crystal & system & method & remark & total cross section for ionization by electron impact at 8 eV [Å²] & total cross section for ionization by electron impact at 10 eV [Å²] & total cross section for ionization by electron impact at 12 eV [Å²] & total cross section for ionization by electron impact at 15 eV [Å²] & total cross section for ionization by electron impact at 20 eV [Å²] & total cross section for ionization by electron impact at 30 eV [Å²] \\
\hline
gaseous Cr(CO)4 & name: tetracarbonylchromium & binary-encounter-Bethe (BEB) theory on G0W0 levels//ωB97X-D3(BJ) & not checked against measurements & 0.0325 & 0.642 & 1.23 & 2.08 & 5.02 & 10.0 \\
gaseous FeCp(CO)2 & name: dicarbonyl(cyclopentadienyl)iron & binary-encounter-Bethe (BEB) theory on G0W0 levels//ωB97X-D3(BJ) & not checked against measurements & 0.0659 & 0.619 & 1.50 & 3.06 & 7.08 & 13.6 \\
gaseous CrCp(OH) & name: (cyclopentadienyl)(hydroxo)chromium & binary-encounter-Bethe (BEB) theory on Hartree-Fock orbitals with an ωB97M-V threshold & not checked against measurements & 0.105 & 0.513 & 1.24 & 2.58 & 5.60 & 10.3 \\
gaseous MoH(CO)4 & name: tetracarbonylhydridomolybdenum & binary-encounter-Bethe (BEB) theory on G0W0 levels//ωB97X-D3(BJ) & not checked against measurements & 0.0342 & 0.830 & 1.75 & 3.14 & 6.65 & 12.3 \\
gaseous TiCpH2 & name: (cyclopentadienyl)dihydridotitanium & binary-encounter-Bethe (BEB) theory on Hartree-Fock orbitals with an ωB97M-V threshold & not checked against measurements & 0.0248 & 0.215 & 1.29 & 3.02 & 6.21 & 10.8 \\
gaseous IrMe(CO) & name: carbonyl(methyl)iridium & binary-encounter-Bethe (BEB) theory on G0W0 levels//ωB97X-D3(BJ) & not checked against measurements & 0.0331 & 0.825 & 1.94 & 3.65 & 6.70 & 10.7 \\
gaseous Ru(dmbd)(CO) & name: carbonyl(2,3-dimethylbutadiene)ruthenium & binary-encounter-Bethe (BEB) theory on G0W0 levels//ωB97X-D3(BJ) & not checked against measurements & 0.143 & 1.34 & 2.91 & 5.74 & 11.6 & 19.6 \\
gaseous ZrCl(NMe2) & name: chloro(dimethylamido)zirconium & binary-encounter-Bethe (BEB) theory on G0W0 levels//ωB97X-D3(BJ) & not checked against measurements; a ground state's spin is unsure & 0.568 & 1.48 & 2.64 & 5.06 & 8.99 & 14.0 \\
gaseous Ge(Me-amd)2 & name: bis(N,N'-dimethylacetamidinato)germanium & binary-encounter-Bethe (BEB) theory on G0W0 levels//ωB97X-D3(BJ) & not checked against measurements & 0.332 & 1.76 & 3.64 & 7.27 & 15.3 & 26.5 \\
gaseous Mo(vtms)(CO)4 & name: tetracarbonyl(vinyltrimethylsilane)molybdenum & binary-encounter-Bethe (BEB) theory on G0W0 levels//ωB97X-D3(BJ) & not checked against measurements; a structure keeps a stray imaginary mode & 0.164 & 1.33 & 2.69 & 5.64 & 13.4 & 24.9 \\
gaseous Mo(iPrCp)H & name: hydrido(isopropylcyclopentadienyl)molybdenum & binary-encounter-Bethe (BEB) theory on G0W0 levels//ωB97X-D3(BJ) & not checked against measurements; a ground state's spin is unsure & 0.602 & 1.83 & 3.60 & 6.91 & 12.9 & 21.2 \\
gaseous Ti(OiPr)2 & name: diisopropoxotitanium & binary-encounter-Bethe (BEB) theory on G0W0 levels//ωB97X-D3(BJ) & not checked against measurements & 0.230 & 0.614 & 1.60 & 4.09 & 9.68 & 17.7 \\
gaseous SnH2(NMe3) & name: dihydrido(trimethylamine)tin & binary-encounter-Bethe (BEB) theory on G0W0 levels//ωB97X-D3(BJ) & not checked against measurements & 0.223 & 1.16 & 2.49 & 4.42 & 8.29 & 13.4 \\
gaseous GaH(NMe2)2 & name: bis(dimethylamido)hydridogallium & binary-encounter-Bethe (BEB) theory on G0W0 levels//ωB97X-D3(BJ) & not checked against measurements & 0.00589 & 0.561 & 1.35 & 3.24 & 7.76 & 14.3 \\
gaseous Co(C2Me2)(CO)2(NO) & name: (2-butyne)dicarbonyl(nitrosyl)cobalt & binary-encounter-Bethe (BEB) theory on Hartree-Fock orbitals with an ωB97M-V threshold & not checked against measurements; its ionization threshold is unsure; spin-contaminated & 0.0774 & 0.533 & 1.08 & 2.15 & 4.86 & 10.7 \\
gaseous Co(MeCp)(C4H6) & name: (butadiene)(methylcyclopentadienyl)cobalt & binary-encounter-Bethe (BEB) theory on Hartree-Fock orbitals with an ωB97M-V threshold & not checked against measurements; its ionization threshold is unsure & 0.169 & 0.911 & 2.12 & 4.20 & 8.79 & 16.2 \\